Simulation summary

r²SCAN+rVV10 run on fluorinated monoclinic HfO2(001) at 7.6 bridging F per square nanometre, following adsorption of 3.8 HF per square nanometre, 1.05 nm² slab cell (remark: the starting surface has a lower form) finished: pre-modification mean Bader charge of surface O that becomes bonded to 1 added H = -1.22 e, final-state mean Bader charge of surface oxygen bonded to 1 added H = -1.29 e, avg. O-Hf back bond length, surface before modification, intact bonds, surface O with 1 added H = 1.942 Å, mean O–Hf back-bond length after modification, intact back bonds of surface O bonded to 1 added H = 2.080 Å